Computed values

Crystal & Space group & Method & Calculated minimum direct band gap [eV] \\
\hline
WHfLi$_2$O$_6$ & R3 & HSE06@PBE & 4.952 \\